Simulation summary

## trigonal BaAl2V2O8 in P-3, No. 147
DFT-PBEsol results
largest local spin magnetic moment μ_spin: 0.914 μB

## tetragonal AgNi2VS4 in P-42m, No. 111, +2% isotropic strain within the (001) plane
DFT-HSE06 results
largest local spin magnetic moment μ_spin: 0.902 μB

## Cu2CoI4 in Fmm2
DFT-HSE06 results
largest local spin magnetic moment μ_spin: 2.561 μB

## monoclinic LiVBr4 in P2/m, No. 10, up-up-down magnetic order
r²SCAN+rVV10 results
largest local spin magnetic moment μ_spin: 1.813 μB
energy relative to the ferromagnetically initialized solution: -2.152 meV per V atom

## trigonal Gd2CN2O2 in P-3m1, No. 164
DFT-r2SCAN results
largest local spin magnetic moment μ_spin: 6.849 μB

## monoclinic H4CuO2F2 in C2/m, No. 12
MS-PBEl results
largest local spin magnetic moment μ_spin: 0.771 μB
median optical transition energy E_med: 13.44 eV
measured: ordered moment = 0.8 μB (for Cu, neutron diffraction)

## monoclinic Rb2TlTb3S6 in C2/m, No. 12
TASK results
largest local spin magnetic moment μ_spin: 5.813 μB

## trigonal VMo2O8 in P-3m1, No. 164
HSE12s results
largest local spin magnetic moment μ_spin: 0.979 μB

## trigonal FePbTeO6 in P312, No. 149
DFT-r2SCAN results
largest local spin magnetic moment μ_spin: 1.791 μB

## cubic BaSrLaRuO6 in F-43m, No. 216
OFR2 results
remark: not the ground state
largest local spin magnetic moment μ_spin: 1.994 μB

## tetragonal FeInO4 in I41md, No. 109, keeping the FeAlO4 lattice
DFT-PBEsol results
largest local spin magnetic moment μ_spin: 1.814 μB

## Sr3NiO4 in R-3c
DFT-r2SCAN results
largest local spin magnetic moment μ_spin: 1.374 μB